Computed values

Calculations on thallium(I) sulfide [P31m] with r²SCAN+rVV10 yield an energy above hull of 0.0 meV/atom, a cohesive energy of 3.01 eV/atom, a density of 8.43 g/cm³ and a formation energy with spin-orbit coupling of -0.349 eV/atom. As measured, Tl2S (R-3) has a cohesive energy of 2.52 eV per atom (heats of formation). As measured, Tl2S (anti-CdI2 type) has a formation enthalpy of -97 kJ/mol, or -0.335 eV/atom. As measured, Tl2S (carlinite, R-3) has a density of 8.39 g/cm³ (single crystal).